Q: What does r2SCAN+rVV10 give for a Sb atom (in C4H12N2Sb; bonded to 2 N, and to O of the surface) of the adsorbed product of the step O-H* + Sb(NMe2)3 → O-Sb(NMe2)2* + HNMe2 on hydroxylated alpha-phase Al2O3 (0001) with 15.3 × 10¹⁴ bridging OH groups per cm² (at a coverage of 0.73/nm²) (remark: the product may have lower forms)?
A: The length of the shortest antimony–nitrogen bond is 2.08 Å, the distance from Sb to its farthest bonded N neighbor is 2.09 Å, the Sb–O bond length to the surface is 1.95 Å and the height along the surface normal, measured from the adsorbate-free slab's topmost heavy atom is 1.9 Å.